Simulation summary

r2SCAN predicts that monoclinic ThBaCs2S4 in P2/m, #10 has a formation energy of -2.08 eV/atom.
PBEsol gives BeGaSiN3 in Cc a formation energy of -1.08 eV/atom.
MS-PBEl predicts that Cd2SSe in Pmmn (remark: doubtful: it includes the strain energy of another functional's geometry) has a formation energy of -0.43 eV/atom.
LDA predicts that CuIn2PSe2 in I-4m2 (remark: doubtful: it includes the strain energy of another functional's geometry) has a formation energy of -0.33 eV/atom.
HSE06 gives MgPtPdAl in F-43m (remark: doubtful: it includes the strain energy of another functional's geometry) a formation energy of -1.04 eV/atom.
PBEsol predicts that Li8Rh4Al3Ga in P-43m has a formation energy of -0.45 eV/atom.
PBEsol gives PdSn in Pnma a formation energy of -0.58 eV/atom.
GAM predicts that orthorhombic InTiHf3 in Cmcm, #63 (remark: doubtful: it includes the strain energy of another functional's geometry) has a formation energy of -0.03 eV/atom.
HSE06 predicts that tetragonal Ga5InFe2Sc8 in I4/mmm, #139 (remark: doubtful: it includes the strain energy of another functional's geometry) has a formation energy of -0.43 eV/atom.
rev-vdW-DF2 predicts that hexagonal Sc2SbSe in P-6m2, #187 (remark: doubtful: it includes the strain energy of another functional's geometry) has a formation energy of -1.30 eV/atom.
OFR2 gives orthorhombic Ag3AuLa3 in Imm2, #44 (remark: doubtful: it includes the strain energy of another functional's geometry) a formation energy of -0.39 eV/atom.
PBEsol predicts that hexagonal zirconium(II) oxide has a formation energy of -2.79 eV/atom.
HSE06 predicts that PtNi3 in R-3m (remark: doubtful: it includes the strain energy of another functional's geometry) has a formation energy of -0.17 eV/atom.
r2SCAN predicts that monoclinic Hg3PbSn2Ca3O6Cl6 in Cm, #8 has a formation energy of -1.72 eV/atom.
MACE-MPA-0 (machine-learned potential) predicts that Fe2Pt2Ni5 in C2/m has a formation energy of -0.07 eV/atom.
LDA predicts that orthorhombic PdCs2S2 in Immm, #71 has a formation energy of -1.20 eV/atom.